Q: What does PBEsol give for Rb₄F₂BrCl (P4/m) (remark: doubtful: it includes the strain energy of another functional's geometry)?
A: The ΔE_mix vs. P4/mbm Rb₂FBr and P4/mbm Rb₂FCl is 1.964 meV atom⁻¹.